{"compound": "aluminium", "space_group": "Fm-3m, #225", "system": "oxygen interstitial at an intrinsic-type stacking fault with (111) fault plane, referenced to its energetically preferred bulk position", "method": "PBEsol on rescaled r²SCAN geometries (VASP)", "remark": "not checked against measurements", "site energy (2.9 Å from the fault's middle, beside 4 Al) [eV]": 0.008}
{"compound": "germanium", "space_group": "Fd-3m, #227", "system": "substitutional B on the Ge site at the (111) extrinsic stacking fault, q = 0, incl. its charge carrier as under heavy doping, this site minus the bulk site", "method": "r²SCAN (VASP)", "remark": "not checked against measurements", "site energy (1.2 Å from the fault's middle, in cubic stacking) [eV]": 0.003, "site energy (2.0 Å from the fault's middle, in hexagonal stacking) [eV]": 0.050, "site energy (4.5 Å from the fault's middle, in hexagonal stacking) [eV]": 0.056, "site energy (5.3 Å from the fault's middle, in cubic stacking) [eV]": 0.008, "site energy (8.6 Å from the fault's middle, in cubic stacking) [eV]": -0.003}
{"compound": "gallium(III) phosphide", "space_group": "F-43m, #216", "system": "Sb_Ga at the (110) APB, laterally shifted from the ideal geometry, q = 0, referenced to the corresponding bulk site", "method": "HSE06 on r²SCAN geometries (VASP)", "remark": "not checked against measurements; the reference site may not be converged", "site energy (0.9 Å from the fault's middle, beside 3 P and 1 Ga) [eV]": -0.831, "site energy (2.9 Å from the fault's middle, beside 4 P) [eV]": -0.496}
{"compound": "Si", "space_group": "P63/mmc", "system": "Al on Si's site at the I3 (T2) stacking fault on (0001), charge -1, relative to its site in the bulk", "method": "HSE06 on r²SCAN geometries (VASP)", "remark": "not checked against measurements", "site energy (1.2 Å from the fault's middle, in hexagonal stacking) [eV]": 0.022, "site energy (2.0 Å from the fault's middle, in cubic stacking) [eV]": 0.031, "site energy (5.1 Å from the fault's middle, in hexagonal stacking) [eV]": 0.022}
{"compound": "copper", "space_group": "Fm-3m, #225", "system": "In impurity on the (111) surface, with respect to substitutional In on a mid-terrace top-layer Cu site, unreconstructed stepped (332) surface with 11.7 Å wide terraces separated by close-packed, {111}-microfaceted B steps, one In every 7.6 Å along the step direction", "method": "RPBE on rescaled PBEsol geometries", "remark": "not checked against measurements; sensitive to the k-mesh", "site energy (in place of a step-edge Cu atom) [eV]": -0.14, "site energy (in place of a top-layer Cu atom at the step's foot) [eV]": 0.64, "site energy (attached to the step as an adatom, with the extra Cu atom at the bulk's energy) [eV]": 0.05, "site energy (as an adatom on the terrace, with the extra Cu atom at the bulk's energy) [eV]": 0.37}
{"compound": "carborundum", "space_group": "P63mc, #186", "system": "substitutional Sb on the Si site at the (4,4) quadruple Shockley stacking fault on the (0001) plane, 4H crystal, Zhdanov numbers ordered toward the Si face, Q = +1, vs. the same defect on a hexagonal bulk site on the energetically favored side of the polar fault", "method": "PBEsol on rescaled r²SCAN geometries (VASP)", "remark": "not checked against measurements; uncertain by about 0.01 eV from the potential step across the fault", "site energy (0.9 Å from the fault's middle towards the anion face, in hexagonal stacking) [eV]": 0.129, "site energy (1.6 Å from the fault's middle towards the cation face, in cubic stacking) [eV]": 0.148, "site energy (3.5 Å from the fault's middle towards the anion face, in cubic stacking) [eV]": 0.117}
{"compound": "gallium(III) arsenide", "space_group": "F-43m, #216", "system": "Tl_Ga at the (110) APB, laterally shifted from the ideal geometry, q = 0, referenced to the corresponding bulk site", "method": "PBEsol on rescaled r²SCAN geometries (VASP)", "remark": "not checked against measurements; the reference site may not be converged", "site energy (0.9 Å from the fault's middle, beside 1 Ga and 3 As) [eV]": -0.166, "site energy (3.0 Å from the fault's middle, beside 4 As) [eV]": -0.074}
{"compound": "gold", "space_group": "Fm-3m, #225", "system": "Ga_Au at the (111) intrinsic stacking fault, with respect to the same site in the bulk", "method": "r²SCAN (VASP)", "remark": "not checked against measurements", "site energy (1.2 Å from the fault's middle, in hexagonal stacking) [eV]": -0.038, "site energy (3.6 Å from the fault's middle, in cubic stacking) [eV]": -0.014, "site energy (6.0 Å from the fault's middle, in cubic stacking) [eV]": -0.001, "site energy (10.7 Å from the fault's middle, in cubic stacking) [eV]": 0.001}